Simulation summary

According to PET-OMat-S (machine-learned potential), Ag2Cl (space group P-3m1) has a compression modulus of 52 GPa. At the PBE level, 24R-SiC (biaxial ε∥ = +1.6%, (10-10) plane) shows an E_strained − E_unstrained of 8.608 meV atom⁻¹ and a mean in-plane stress (negative in compression) of 8.077 GPa. At the r2SCAN level, monoclinic CoPtNi2Si4 (space group Pm, #6) shows a ρ_calc of 7.979 g/cc, an average distance from each atom to its closest neighbor of 2.285 angstrom, a cell length a of 5.182 angstrom, a cell length b of 3.390 angstrom, a c of 5.731 angstrom and an angle β between the conventional lattice vectors a and c of 90.44 deg. At the PBE level, tetragonal NbS2 (space group I4_1/a, #88) shows a density of electronic states g(E) within roughly 0.4 eV on either side of the Fermi level of 0.370 states/eV per atom. At the PBE level, hexagonal MgY2S4 (space group P-6m2, #187) (lattice fixed to that of MgY2Se4) (remark: without LO-TO splitting) shows a highest-frequency Γ mode without LO–TO splitting of 368 1/cm. According to HSE06, rock-salt BaS has a computed band-gap energy of 3.23 eV. As measured, it has a band gap of 3.8 eV (rock salt, indirect). According to LDA, trigonal VNbN2 (space group P-3m1, #164) has a mean atomic volume of 9.4 Å³/atom. According to PBEsol, B2NAs (space group P-4m2) (-1% biaxial strain in the (110) plane) (remark: doubtful: differences from other cells or methods may come from unequal k-meshes, smearings or other settings) has a lowest optical-branch frequency at the BZ center (negative for an imaginary mode) of 293.2 1/cm. According to PBEsol, tetragonal Mg4CI4 (space group I4/mmm, #139) (remark: doubtful: the gap is so narrow that the bands may be inverted) has an effective mass of electrons of 0.08 m_e. According to PET-OMat-S+D3(BJ) (machine-learned potential), trigonal In4TeSe2S (space group P3m1, #156) (P3m1 configuration, 12% heteroatomic pairs) has a mean atomic volume of 30.1 Å³/atom. At the PBEsol level, rhombohedral ZnSiSe3 (space group R3c, #161) (remark: doubtful: it includes the strain energy of another functional's geometry) shows a formation energy per atom of -0.28 eV/atom. At the PBEsol level, orthorhombic ZrNiSi2 (space group Pmn2_1, #31) (biaxial ε∥ = +0.5%, (001) plane) shows a density of electronic states g(E) within roughly 0.2 eV on either side of the Fermi level of 0.280 states/eV per atom, an E_strained − E_unstrained of 0.622 meV atom⁻¹ and a mean in-plane stress (negative in compression) of 1.540 GPa. At the PBEsol level, hexagonal ZnSe (biaxial ε∥ = +1%, (0001) plane) shows a cell length a of 4.019 angstrom, a c of 6.500 angstrom, a ρ_calc of 5.272 g/cc, an average distance from each atom to its closest neighbor of 2.449 angstrom, a minimum first-shell distance around Zn of 2.449 angstrom and a longest center-to-vertex distance in the Zn coordination polyhedron of 2.455 angstrom. Experimentally, unstrained ZnSe (wurtzite, P63mc) has a = 4 Å (metastable phase) and a density of 5.26 g/cm³ (300 K). At the LDA level, orthorhombic FeSb2 (space group Pnnm, #58) (Pnn2 prior to structural relaxation) (remark: doubtful: it includes the strain energy of another functional's geometry) shows a ΔE (vs. Pnnm phase) of 0.01 meV atom⁻¹. At the r2SCAN level, trigonal CdMgTe2 (space group P3m1, #156) (remark: without LO-TO splitting) shows a highest-frequency Γ mode without LO–TO splitting of 247 1/cm. At the r2SCAN level, trigonal Ta2V3CN4 (space group P3m1, #156) (lattice fixed to that of Ta2Nb3CN4) shows a density of electronic states g(E) within roughly 0.2 eV on either side of the Fermi level of 0.421 states/eV per atom. According to GW (G₀W₀@PBE), monoclinic ScInAl2N4 (space group Pm, #6) has a computed band-gap energy of 3.27 eV. According to HSE06, a sheet of ScSbSe2Te (+1% in-plane biaxial strain) (remark: doubtful) has a VBM depth below vacuum of 5.06 eV. At the r2SCAN level, K2SnGeCl6 (space group Pm) (+1.5% biaxial strain in the (100) plane) shows a longest center-to-vertex distance in the Cl coordination polyhedron of 2.563 angstrom. At the SevenNet-0+D3(BJ) (machine-learned potential) level, orthorhombic LiLa4AgO8 (space group Cmmm, #65) shows a formation energy per atom of -2.72 eV/atom. According to PBEsol, cubic RbCdF3 (space group Pm-3m, #221) (lattice fixed to that of CsCdF3) has an effective mass of electrons of 0.42 m_e. According to r2SCAN, trigonal Ga5InP6 (space group P3m1, #156) has a computed band-gap energy of 1.51 eV. At the PBE level, monoclinic RuCo3Si8 (space group C2/m, #12) shows a mean atomic volume of 13.4 Å³/atom. According to PBE, tetragonal YPbPS (space group P4/mmm, #123) (remark: without LO-TO splitting) has a highest-frequency Γ mode without LO–TO splitting of 197 1/cm.